* orthorhombic GaAl$_6$PAs$_6$ [Imm2]: PBE+D3 (remark: doubtful) electron effective mass 0.35 m0
* rhombohedral Sn$_3$Ge$_3$N$_8$ [R3]: PBE electron effective mass 0.13 m0
* orthorhombic HfTiSi$_2$O$_8$ [Pmmm], biaxially strained by -1.5% in the (010) plane: PBEsol electron effective mass 0.76 m0
* trigonal TiSnS$_4$ [P3m1], -2.25% axial strain in the [11$\bar{2}$0] direction: PBE+D3(BJ) (remark: doubtful: the gap is so narrow that the bands may be inverted) electron effective mass 0.68 m0
* HfGeO4 [Cmmm]: vdW-DF-cx electron effective mass 0.34 m0
* orthorhombic Al$_6$PAs$_3$Sb$_2$ [Pmm2]: LDA electron effective mass 0.38 m0
* rhombohedral NiCO$_3$ (nickel carbonate) [R$\bar{3}$c]: r2SCAN (remark: doubtful) electron effective mass 4.55 m0
* GePH$_6$F, free-standing 2D crystal: PW91 electron effective mass 0.52 m0
* rhombohedral ScInGa$_2$O$_6$ [R3]: PBEsol electron effective mass 0.30 m0
* tetragonal Hf$_2$SnSiO$_8$ [I$\bar{4}$m2], under biaxial strain of -4.5% in the (110) plane, other dimensions fixed: LAK electron effective mass 0.61 m0
* Pb2ZrSnO6 [P4mm]: mBJ electron effective mass 0.39 m0
* monoclinic Mg$_4$SnSiO$_8$ [P2/m], under an applied pressure of 12 GPa: PBE electron effective mass 0.37 m0
* tetragonal LaYGa$_2$O$_6$ [I$\bar{4}$2m]: PBEsol electron effective mass 0.77 m0
* matlockite (PbFCl) [P4/nmm], under an applied pressure of 6 GPa: GLLB-SC electron effective mass 0.43 m0
* GaVC2 [P63mc]: PBE (remark: doubtful) electron effective mass 1.41 m0
* Al$_2$SeS, free-standing 2D crystal: PBEsol electron effective mass 0.51 m0
* orthorhombic Rb$_2$AgTaS$_4$ [Fddd]: PBEsol (remark: doubtful) electron effective mass 1.96 m0
* cubic Cd$_2$Ta$_2$O$_7$ (cadmium pyrotantalate) [Fd$\bar{3}$m], under biaxial strain of +4.5% in the (110) plane, other dimensions fixed: PBEsol electron effective mass 0.29 m0
* ordered Sr0.5Ca0.5CO3 [Pmc21], +2.25% isotropic strain within the (001) plane: PBEsol electron effective mass 1.13 m0
* orthorhombic Pb$_2$ZrTiO$_6$ (PZT 50/50) [Imm2], +2.25% shear deformation between [001] and [010]: r2SCAN electron effective mass 1.03 m0
* MoSTe, sheet: PBEsol (remark: doubtful) electron effective mass 0.65 m0
* cubic Ba$_3$CdF$_8$ [Pm$\bar{3}$m]: PBE electron effective mass 0.59 m0
* monoclinic PbCd$_2$S$_3$ [Cc], -1.2% axial strain in the [010] direction: PBEsol electron effective mass 0.70 m0
* NaAlTe2 [I4/mcm], -1.5% biaxial strain in the (001) plane, other dimensions held: PBE electron effective mass 0.28 m0
* monoclinic YScGaN$_3$ [Cm], biaxially strained by -2% in the (001) plane: PBEsol electron effective mass 0.25 m0
* trigonal Al$_2$PSb [P3m1], under uniaxial strain of -1.5% in the [11$\bar{2}$0] direction, other dimensions fixed: MS2 electron effective mass 0.19 m0
* tetragonal MgHfO$_3$ (magnesium hafnate) [I4/mcm]: PBE electron effective mass 0.32 m0
* orthorhombic BaSrTi$_2$O$_6$ (BST50) [Amm2]: mBJ electron effective mass 0.99 m0
* pyrite-type HAlO$_2$: PBE electron effective mass 0.37 m0
* rhombohedral GeSi$_4$ [R3m], +2% axial strain in the [0001] direction: PBEsol electron effective mass 0.27 m0
* smithsonite (zinc carbonate): r2SCAN electron effective mass 0.69 m0
* hexagonal InGaS$_2$ [P6$_3$mc]: r²SCAN+rVV10 electron effective mass 0.19 m0